{"compound": "BN", "space_group": "F-43m", "experiment": "band gap 6.1 eV (zinc blende, indirect)", "method": "GW (G₀W₀@PBE)", "calculated band gap [eV]": 6.06}
{"compound": "trigonal AlYN2", "space_group": "P3m1", "system": "-3% biaxial strain in the (0001) plane", "method": "GW (G₀W₀@PBE)", "calculated band gap [eV]": 2.64}
{"compound": "B11 ZrAg", "space_group": "P4/nmm", "system": "+2.4% uniaxial strain along [110]", "method": "PBEsol", "calculated band gap [eV]": 0.00}
{"compound": "erlichmanite (osmium disulfide)", "experiment": "optical gap 2.0 eV (pyrite, polycrystal)", "method": "PBEsol", "calculated band gap [eV]": 0.00}
{"compound": "orthorhombic calcium chloride", "space_group": "Pnnm", "experiment": "band gap 10.5 eV (single crystal, XPS and quantum yield)", "method": "PBE0@PBE", "calculated band gap [eV]": 8.02}
{"compound": "phase III potassium nitrate", "method": "GW (G₀W₀@PBE)", "calculated band gap [eV]": 7.16}
{"compound": "tetragonal AlScN2", "space_group": "P-4m2", "method": "HSE03", "calculated band gap [eV]": 3.16}
{"compound": "NaCl-type barium monoxide", "experiment": "band gap 4.2 eV (single crystal)", "method": "LDA", "calculated band gap [eV]": 1.80}
{"compound": "wurtzite aluminum nitride", "experiment": "band gap 6.28 eV (wurtzite, 300 K)", "method": "LDA", "calculated band gap [eV]": 4.11}
{"compound": "rhombohedral AlInN2", "space_group": "R3m", "system": "on the lattice of GaAlN2", "experiment": "Al0.5In0.5N (alloy, wurtzite, P63mc): optical gap 2.56 eV (film, sputtered on sapphire, degenerate n-type 10^20-10^21 cm-3, Burstein-Moss shifted)", "method": "rSCAN", "calculated band gap [eV]": 1.20}
{"compound": "CuAu-I AlGaAs2", "system": "-1.2% uniaxial strain along [001]", "method": "GW (G₀W₀@PBE)", "calculated band gap [eV]": 1.75}
{"compound": "cubic AlRuWTi", "space_group": "F-43m", "method": "LDA+SOC", "calculated band gap [eV]": 0.00}